DFT results

Compound & Space group & System & Theory & Electronic DOS in a window of about ±0.4 eV centered on the Fermi energy [states/eV per atom] & Strain energy per atom [meV/atom] & σ_uniaxial (tensile > 0) [GPa] \\
\hline
ZrScRh10 intermetallic & C2/m, #12 & -0.75% [100] uniaxial strain & DFT (PBEsol) & 1.122 & 0.544 & -1.734 \\